Calculated properties

Compound; Space group; Functional; Calculated Eg [eV]
orthorhombic KMgHF2; No. 51; DD-r2SCANH; 8.7